First-principles data

Task: estimate the GGA-PBEsol result for randomly placed W atoms on Cu sites in Cu (Fm-3m) (12.0 per 100 lattice sites).
Answer: shortest distance from W to the nearest W 2.42 Å, shortest distance from W to the nearest Cu 2.51 Å and shortest distance from Cu to the nearest Cu 2.41 Å